DFT results

Fe6InSb in P4/mmm, no. 123 (+3.6% biaxial strain in the (001) plane, other dimensions held) was studied in DFT-PBEsol, where its average nearest-neighbor distance equals 2.694 angstrom, its minimum distance from Fe to its nearest neighbors equals 2.692 angstrom and its longest Fe bond length in the first coordination shell equals 2.740 angstrom.
Ag2NiGeSe4 in Pmn2_1, no. 31 was studied in SevenNet-0 (machine-learned potential), where its mean atomic volume equals 24.7 Å3/atom.